BLYP gives CaInVF₆ in P312 a density of states within about 0.2 eV of the Fermi level of 0.916 states/eV per atom, a spin polarisation near the Fermi level of 100 % and a largest spin moment on one atom of 1.830 μB.
rVV10 gives CoNi₂In₃ in P3̄m1 a density of states within about 0.2 eV of the Fermi level of 0.699 states/eV per atom, a spin polarisation near the Fermi level of -36.64 %, a largest spin moment on one atom of 0.827 μB, a magnetocrystalline anisotropy (positive for an easy axis) of -0.008 meV/atom, a magnetocrystalline anisotropy per volume (positive for an easy axis) of -0.084 MJ/m³ and an orbital moment of the most magnetic element of 0.067 μB.
DFT-r2SCAN gives a freestanding sheet of SnMoTe₄ a density of states within about 0.2 eV of the Fermi level of 0.634 states/eV per atom.
DFT-HSE06 predicts that NbMoTe₄ in Amm2 has a density of states within about 0.2 eV of the Fermi level of 0.377 states/eV per atom.
vdW-DF3-opt2 predicts that TaCu₅Au₄ in C2/m has a density of states within about 0.2 eV of the Fermi level of 0.312 states/eV per atom.
DFT-HSE06 predicts that ZnSn2HgSe4 in P2/m has a density of states within about 0.2 eV of the Fermi level of 0.179 states/eV per atom.
DFT (LDA) gives WC-type NbN in P6̄m2 a density of states within about 0.2 eV of the Fermi level of 0.129 states/eV per atom.
DFT-PBEsol predicts that Hg₂PoTe in P4/mmm (+3% axial strain along [110] at fixed cross-section) has a density of states within about 0.2 eV of the Fermi level of 0.595 states/eV per atom, a mean Fermi velocity of 7.990 10⁵ m/s and a uniaxial stress, positive in tension of 2.591 GPa.